A Pb_Zn center in wurtzite ZnO (P63mc, no. 186) (charge +1, spin 1/2, about C3v symmetry, nucleus: Zn with 4 O at 1.94 to 2.00 Å, 3.34 Å from the atom with the most spin, mean of 6 alike) was studied in DFT-HSE06 (remark: the isotropic part lacks core polarization), where its smallest-magnitude principal value of the ⁶⁷Zn hyperfine tensor equals -1.00 MHz, its ⁶⁷Zn principal hyperfine coupling constant (intermediate in magnitude) equals -1.66 MHz and its largest-magnitude principal value of the ⁶⁷Zn hyperfine tensor equals -1.72 MHz.